HCl-modified (1.4 nm⁻²) reconstructed a-SiO2 surface with OH, recoil ejection of H2O from the surface, outward-normal kick to the whole H2O, not covalently bound, O 2.30 Å below the topmost atom, 1.45 nm² surface cell at 0 K / r²SCAN molecular dynamics (remark: not checked against measurements; may be off, as the trajectory didn't conserve energy well; a learned potential made the glass; the threshold for a recoil of one of its atoms alone could be quite different) / threshold energy for recoil ejection 1.07 eV / recoil threshold in units of the frozen-atom removal energy 1.08
bare MgO(100) surface, recoil ejection of Mg from the surface, Mg atom held by 5 Mg-O bonds to the surface, 0.04 Å below the outermost atom, recoil direction 50° from the outward normal with random open azimuth, 1.41 nm² cell, 0 K / r²SCAN molecular dynamics (remark: not checked against measurements; it probably has to squeeze past another atom) / threshold energy for recoil ejection 17.7 eV / recoil threshold in units of the frozen-atom removal energy 1.59